{"formula": "S1 Te7 W4", "sg": "P3m1", "case": "As_{Te} defect (site 1 of 7), on 1 of 28 sublattice sites", "xc": "rVV10", "energy of substitution [eV]": 0.56}
{"formula": "La8PdSn2 intermetallic", "sg": "C2/m", "case": "(001) surface, slab thickness = 6.4 Å", "xc": "DFT-HSE06", "work function Φ [eV]": 3.06}
{"formula": "YbAuIn intermetallic", "sg": "P-62m", "case": "(10-10) surface, slab thickness = 20.2 Å", "xc": "DFT-PBEsol", "work function Φ [eV]": 3.38}
{"formula": "scandium cobalt antimonide ScCo4Sb2", "sg": "P42/mnm", "xc": "MACE-MPA-0 (machine-learned potential)", "remark": "without LO-TO splitting", "highest optical phonon frequency at Γ [1/cm]": 253}
{"formula": "CaLa2Se4", "sg": "P2/m", "case": "neutral Ca-on-La antisite (site 1 of 2), 28-atom cell", "xc": "r2SCAN+D3(BJ)-ATM", "remark": "doubtful: the moment doesn't fit the electron count, so bands are partly filled on this k-mesh", "cell spin magnetic moment [μB]": 0.540, "highest spin magnetic moment among all atomic sites [μB]": 0.113}
{"formula": "Ta6WC7", "sg": "C2/m", "case": "(100) surface, 9.8 Å film", "xc": "DFT-HSE06", "work function Φ [eV]": 3.74}
{"formula": "rubidium potassium tantalum oxide Rb2KTa3O9", "sg": "P3m1", "xc": "DFT-PBEsol", "me* [m₀]": 0.43}
{"formula": "W3MoS3Se5", "sg": "Pm", "xc": "DFT-HSE06", "theoretical width of the largest electronic gap close to EF [eV]": 1.429, "theoretical energy gap between occupied and unoccupied states [eV]": 1.429}
{"formula": "Y3Ir2NiAl3 intermetallic", "sg": "P31m", "case": "Al_{i}^× defect, calculated in a cell of 27 atoms", "xc": "LAK", "DOS within ~0.4 eV of EF [states/eV per atom]": 0.489}
{"formula": "α-NiMoO4", "sg": "C2/m", "case": "Ga substituting for Ni (site 1 of 2), 1 in 4", "xc": "DFT-PBEsol", "cell spin magnetic moment [μB]": 5, "highest spin magnetic moment among all atomic sites [μB]": 1.442}
{"formula": "BeAg2SnS4", "sg": "I-42m", "case": "(100) surface, 10.5 Å film", "xc": "DFT-PBEsol", "surface formation energy [J m-2]": 0.68}
{"formula": "BaSi2", "sg": "P4332", "case": "neutral Si vacancy, 48-atom cell, Ba-rich", "xc": "DFT-r2SCAN", "E_f [eV]": 0.38}
{"formula": "CaAu2Zn2Ga2", "sg": "R-3m", "xc": "mBEEF", "remark": "doubtful: it includes the strain energy of another functional's geometry", "E_f [eV/atom]": -0.49}
{"formula": "Bi3SbTe2", "sg": "C2/c", "xc": "DFT-HSE06", "remark": "doubtful: it includes the strain energy of another functional's geometry", "E_f [eV/atom]": -0.02}
{"formula": "potassium cadmium fluoride KCd2F5", "sg": "Immm", "case": "(100) surface, slab thickness = 3.5 Å", "xc": "DFT-r2SCAN", "CBM depth below vacuum [eV]": 2.92}
{"formula": "C2 N4 Nb3 Ti3", "sg": "Pm", "case": "V_{N}^× defect (next to 5 Nb and 1 Ti), calculated in a cell of 24 atoms", "xc": "DFT-r2SCAN", "DOS within ~0.4 eV of EF [states/eV per atom]": 0.373}
{"formula": "niobium chromium aluminum carbide Nb3CrAl2C2", "sg": "P3m1", "case": "(11-20) surface, slab thickness = 6.1 Å", "xc": "DFT-r2SCAN", "DOS within ~0.2 eV of EF [states/eV per atom]": 0.542, "electron spin polarization in an energy window around EF [%]": 8.04, "highest spin magnetic moment among all atomic sites [μB]": 2.643}
{"formula": "Pt2Cu intermetallic", "sg": "Cmcm", "case": "(001) surface, slab thickness = 3.9 Å", "xc": "DFT-r2SCAN", "surface formation energy [J m-2]": 2.10}
{"formula": "potassium antimonide K3Sb2", "sg": "C2/c", "xc": "vdW-DF-cx", "remark": "doubtful: it includes the strain energy of another functional's geometry", "E_f [eV/atom]": -0.49}
{"formula": "magnesium silver chloride MgAgCl3", "sg": "P-31m", "case": "Cu_{Mg} defect, on 1 of 6 sublattice sites", "xc": "DFT-HSE06", "remark": "doubtful: it includes the strain energy of another functional's geometry", "energy of substitution [eV]": 4.14}
{"formula": "Ru2RhAl3 intermetallic", "sg": "P4/mmm", "case": "(110) surface, slab thickness = 4.2 Å", "xc": "r2SCAN+D3(BJ)", "DOS within ~0.2 eV of EF [states/eV per atom]": 0.914}
{"formula": "gold indium telluride AuInTe4", "sg": "P-1", "xc": "MACE-MPA-0 (machine-learned potential)", "B0 [GPa]": 30}
{"formula": "FeNi5 intermetallic", "sg": "P4/mmm", "case": "(110) surface, slab thickness = 3.5 Å", "xc": "DFT-HSE06", "remark": "doubtful: it includes the strain energy of another functional's geometry", "surface formation energy [J m-2]": 1.65}
{"formula": "HfCoSi", "sg": "Pnma", "case": "neutral Si-on-Hf antisite, 24-atom cell, from the pure elements", "xc": "r2SCAN+rVV10", "remark": "doubtful: it includes the strain energy of another functional's geometry", "E_f [eV]": 3.43}